Simulation summary

Compound  Symmetry  Case  Theory  Remark  Net moment [μB/atom]
cubic NiO  -  -0.75% equibiaxial strain in (001)  rev-vdW-DF2  not the ground state  0.52
FeNi5  P-3m1  under 6 GPa pressure  GGA-PBE  doubtful  0.94
TaRuCuCo  Pmmm  under 7.5 GPa pressure  WC  -  0.15
Ni3Ag  Fm-3m  -  LAK  -  0.48